crystal & space group & theory & bulk modulus [GPa] \\
\hline
V6SiC3 & P21/m & DFT-r2SCAN & 244 \\
tetragonal SrO$_2$ & I4/mmm, no. 139 & r2SCAN+rVV10 & 92 \\
orthorhombic Cu$_2$MgSiSe$_4$ & Pmn2$_1$, no. 31 & DFT-r2SCAN & 65 \\
orthorhombic Mo$_2$O$_5$ & Pmmn, no. 59 & r2SCAN+U & 111 \\